[r2SCAN] TiTcSn4(102) (I4/mcm): surface energy = 0.97 J/m2
[r2SCAN] Nb5Sn (Cmmm), (110) surface: surface energy = 2.14 J/m2